Simulation summary

A hafnium antisite on the silicon site in tetragonal Hf2Si in #140 was studied in r²SCAN + dilute-defect thermodynamics (remark: not checked against measurements), where its effective defect formation energy in the stoichiometric compound at low temperature equals 3.94 eV.
FeSi-type RhSi (Fuchs–Sondheimer p = 0, no grain-boundary scattering, averaged over orientations) was studied in PBEsol + a Boltzmann size-effect model (remark: not checked against measurements; its bulk resistivity comes from a calculation that missed its lab check; leaves out conduction by topological surface states), where its film resistivity ρ at t = 5 nm, T = 295 K equals 141 uOhm cm, its film resistivity ρ at t = 10 nm, T = 295 K equals 105 uOhm cm, its film resistivity ρ at t = 20 nm, T = 295 K equals 84.7 uOhm cm and its film resistivity ρ at t = 50 nm, T = 295 K equals 71.8 uOhm cm.
Within PBEsol + Boltzmann transport with a constant mean free path, cubic Al2Nb3N in #213 (after r2SCAN structural relaxation) (remark: not checked against measurements) is found to have a transverse orbital magnetoresistance Δρ/ρ at Bλ = 100 T nm (averaged over three axes) of 5.9 %, a transverse orbital magnetoresistance Δρ/ρ at Bλ = 1000 T nm (averaged over three axes) of 140 %, an orbital contribution to the longitudinal magnetoresistance at Bλ = 100 T nm, averaged over x, y and z of 3.0 % and an orbital contribution to the longitudinal magnetoresistance at Bλ = 1000 T nm, averaged over x, y and z of 37 %.
Within HSE06 on r²SCAN geometries, an added Cu atom in a-HfSiO4 (total charge +1, sample mean over the set of cells) (remark: not checked against measurements; a learned potential made the glass) is found to have an effective migration barrier over 10 Å, measured from the lowest site of 1.02 eV.
The reaction Zr-O + H2O → Zr-OH + H-O of one molecule with one Zr-O bond in vitreous ZrSiO4 (local geometry of one bond selected for a low transition state: length 2.07 Å, Zr–O–Zr angles involving it 99° and 155°, 5 O nearest neighbours at the attacked Zr, 3 Zr at the leaving O) was studied in rev-vdW-DF2 on r²SCAN+rVV10 geometries (remark: not checked against measurements; a learned potential made the glass; other bonds change too; the search is unsure in glasses with a metal), where its ΔE(free molecule + empty glass → pre-reaction complex) equals -1.15 eV.
The reaction O-H* + (O)2SiCl2* → (O)3SiCl* + HCl (later ligand exchange; following O-H* + SiCl4 → O-SiCl3* + HCl and then O-H* + O-SiCl3* → (O)2SiCl2* + HCl; the grafted Si is bonded to two O of the surface) on OH-terminated amorphous SiO2 (4.1 OH/nm²) (slab model with a 1.45 nm² lateral cell) was studied in ωB97M-V//r²SCAN+rVV10 (remark: not checked against measurements; may be largely strain; one patch of a glass that a learned potential made), where its ΔE to the non-interacting products (reaction energy) equals 1.00 eV, its ΔEr to the adsorbed product state, prior to desorption equals 0.73 eV and its energy cost of desorbing the gaseous product from the surface equals 0.27 eV.
gaseous AlMe(OtBu) (name: (tert-butoxo)(methyl)aluminium) was studied in binary-encounter-Bethe (BEB) theory on Hartree-Fock orbitals with an ωB97M-V threshold (remark: not checked against measurements), where its total ionization cross section at an incident electron energy of 50 eV equals 17.0 Å², its total ionization cross section at an incident electron energy of 70 eV equals 18.0 Å², its total ionization cross section at an incident electron energy of 100 eV equals 17.5 Å², its total ionization cross section at an incident electron energy of 200 eV equals 13.8 Å², its total ionization cross section at an incident electron energy of 500 eV equals 8.05 Å² and its total ionization cross section at an incident electron energy of 1000 eV equals 4.87 Å².
H–N bond cleavage in adsorbed NH, leaving H* and N*, on tetragonal WSi2(112) with Si termination was studied in RPBE//rev-vdW-DF2 (remark: the surface itself rearranges), where its intrinsic activation energy of the surface step, from the adsorbed reactant equals 1.27 eV.
Within r2SCAN meta-GGA, Y-doped tetragonal (P42/nmc) Hf0.5Zr0.5O2 with Y on 6.25% of cation sites and compensating vacancies on 1.56% of O sites (polar-phase (111) in-plane lattice, ε∥ = +1%, this phase in its lowest-energy epitaxial orientation, single quasirandom Hf15Zr15Y2O63 supercell) (remark: not checked against measurements; the tetragonal cell is distorted, and is tetragonal only on average) is found to have a shortest edge length of the pseudo-cubic unit cell of 5.103 Å, a bpc (apc ≤ bpc ≤ cpc) of 5.118 Å and a max(apc, bpc, cpc) of 5.221 Å.
the complexation reaction [GaCl3(H2O)] + Cl⁻ ⇌ [GaCl4]⁻ + H2O in aqueous solution was studied in ωB97M-V/C-PCM//B3LYP-D4 with no outer waters (remark: the same calculation in ωB97M-V/SMD missed its lab check), where its log stability constant (log₁₀ K) at 25 °C equals 11.1.
The reaction Si-O + H2 → Si-H + H-O of one molecule with one Si-O bond in amorphous SiOCN with 11% H (modelled as Si40O40N18C10H14) (at one 1.66 Å bond picked for a low product, with the attacked Si bonded to 2 O, 1 N and 1 C, and the leaving O to 2 Si at an angle of 172° to the bond) was studied in PBE0-D3(BJ) on r²SCAN+rVV10 geometries (remark: not checked against measurements; the glass is a bond-switching model), where its ΔE(free molecule + empty glass → pre-reaction complex) equals 0.01 eV.
tetragonal In in #139 (body-centred tetragonal structure) was studied in RPBE (remark: in r2SCAN the structure is unstable, or nearly so, even before it's strained), where its unit-cell parameter a equals 3.437 Å and its lattice parameter c equals 4.865 Å. In experiments on it, a = 3.25, c = 4.95 Å (tetragonal, 298 K).
Within rev-vdW-DF2, tetragonal MoSi2(112) slab with Si termination and a CH3C adsorbate layer (slab area 1.24 × 10⁻¹⁴ cm² per cell) (remark: the surface itself rearranges) is found to have a work function at a coverage of 7.3 per nm² of 3.91 eV, a Bader net charge per adsorbed species (mean) at 7.3/nm² of -1.70 e, a work function at a coverage of 8.9 per nm² of 3.83 eV and a Bader net charge per adsorbed species (mean) at 8.9/nm² of -1.67 e.
Rh(CH3C(CH2)CH3)(CO)2 on the mixed Al/Rh termination of RhAl(110) was studied in rev-vdW-DF2 (remark: this method missed its lab check), where its formation energy (reference phases: Rh(s), CH4(g), H2O(g), H2(g)) equals 4.45 eV.
polar orthorhombic (Pca21) Hf0.5Zr0.5O2 ((111)-oriented film at +1% epitaxial strain, biaxial, one Hf16Zr16O64 special quasirandom structure, uniform switching in which polar layers become spacers and vice versa) was studied in r²SCAN+rVV10 (remark: not checked against measurements), where its spontaneous polarisation along c, taken as half the switched charge equals 51.4 μC/cm2 and its spontaneous polarization Ps perpendicular to the film plane equals 29.6 μC/cm2.
Ru(cyclo[C(CH2CH3)CCHCHCH])(EtCp) adsorbed on Ru(10-15) was studied in rev-vdW-DF2 (remark: this method missed its lab check), where its ΔEf (vs. Ru(s), CH4(g), H2(g)) equals 9.38 eV.
Within r2SCAN meta-GGA, an O atom (bonded to 2 In and 2 Ga; 3.34 Å from the defect) at interstitial H (charge +1; as a hydroxyl; nearest metals Ga at 2.5 Å, Ga at 2.5 Å, Ga at 2.7 Å, Ga at 2.7 Å and Ga at 2.8 Å) in a-InGaZnO (In:Ga:Zn = 1:4:1) (remark: not checked against measurements; a learned potential made the glass; without the cell's charged background, about 0.2 eV higher per unit of positive charge; with the core hole its sign may differ) is found to have an O 1s XPS binding energy shift (initial-state approximation) referenced to the mean of all O sites in the defect-free film of -0.11 eV and an O 1s BE shift (initial state only, same atom, defective minus pristine) of 0.14 eV.
Within rev-vdW-DF2, the band of the antisymmetric N-H stretch of weakly hydrogen-bonded NH2 bonded to Si (one mode per cell) at the reacting site after the step N-H* + SiH3(NiPr2) → N-SiH3* + HNiPr2 on β-Si3N4(0001) with NH2 and NH coverages of 6.0 and 6.0 nm⁻² (computational cell 1.5 nm² in area) (remark: such values missed their lab check in r2SCAN+rVV10; the product may have lower forms) is found to have a wave number (harmonic) of 3491 cm^-1.
Within RPBE//rev-vdW-DF2, SiCl3_ad → SiCl2_ad + Cl_ad on the (010) facet of ScSi terminated by both Sc and Si (axis lengths c < a < b) (remark: the program warned about an electronic state; the saddle has no imaginary mode on a rigid slab; the barrier may be too low, as DFT didn't follow the whole path) is found to have an intrinsic activation energy of the surface step, from the adsorbed reactant of 0.01 eV.
Within r2SCAN meta-GGA, a complex of carbon on the oxygen site and scandium on the hafnium site in m-HfO2 (charge +3, at a 3-fold site of O, C1 symmetry, local vibrational mode: the 3rd highest of 3) (remark: its lab check passed, but had no case like this; may lie within the host's longitudinal optical band) is found to have a wave number within the harmonic approximation of 832 cm^-1.
Within HSE06 hybrid DFT, a near-interface O vacancy in a-SiO2/β-Ga2O3(-201) (1.0 Å into the β-Ga2O3 from interface 1, total charge 0, reaction: the O vacancy + H2 → 2 H on its cations) (remark: one path at one site in one model; a lower spin state wasn't relaxed; not checked against measurements) is found to have an energy difference between final and initial states, E_f − Ei of -3.79 eV.
An In atom (with a share of the trapped electrons; neighbours O at 2.10, 2.10, 2.20, 2.29 and 2.42 Å; nearest metal Ga at 3.16 Å; 2.12 Å from the defect) at an O vacancy (charge 0; the missing O was bonded to 1 In, 1 Ga and 1 Zn; nearest metals Ga at 1.8 Å, In at 2.1 Å, Zn at 2.4 Å, Ga at 2.8 Å and Ga at 3.2 Å) in amorphous InGaZnO4 was studied in HSE06 ΔSCF on r²SCAN geometries (remark: not checked against measurements; a learned potential made the glass; it may ionize in a larger cell), where its In 3d chemical shift in binding energy, referenced to the average of all In sites in the defect-free film equals -0.65 eV.
An O atom (neighbours Zn at 1.89 Å (which has 4 O), Ga at 1.90 Å (5 O), In at 2.26 Å (6 O), In at 2.29 Å (6 O)) in amorphous In-Ga-Zn oxide (In:Ga:Zn = 1:2:1) (defect-free, quenched sample 2, rearranged to a lower form, 1 eV broadening, energy scale calibrated to ZnO's measured peak) was studied in r²SCAN with a full core hole (remark: such values missed their lab check; a learned potential made the glass), where its oxygen K-edge photoabsorption onset (defined by σ reaching 0.25 Mb) equals 532.16 eV, its O K-edge absorption centroid position in the 528–548 eV window equals 538.73 eV, its O K-edge NEXAFS peak position (1st of 4) equals 534.4 eV, its hν at the 2nd of 4 O K-edge absorption maxima equals 537.5 eV, its photon energy at the 3rd of 4 O K-edge absorption maxima equals 539.3 eV and its energy of the 4th of 4 peaks in the oxygen K-edge X-ray absorption spectrum equals 543.7 eV.
Within r²SCAN + Boltzmann transport with a constant mean free path, hexagonal Zn2Ca in #194 (after r2SCAN structural relaxation) (remark: not checked against measurements) is found to have a transverse orbital magnetoresistance Δρ/ρ at Bλ = 100 T nm (averaged over three axes) of 2.5 %, a transverse orbital magnetoresistance Δρ/ρ at Bλ = 1000 T nm (averaged over three axes) of 54 %, an orbital contribution to the longitudinal magnetoresistance at Bλ = 100 T nm, averaged over x, y and z of 1.0 % and an orbital contribution to the longitudinal magnetoresistance at Bλ = 1000 T nm, averaged over x, y and z of 15 %.